compound & functional & reversible work of separation per unit interface area [J/m²] & ks [GPa/nm] & vertical gap between the layers' outermost atomic centres [Å] \\
\hline
bilayer b-P & r²SCAN+rVV10 & 0.38 & 16.3 & 3.240 \\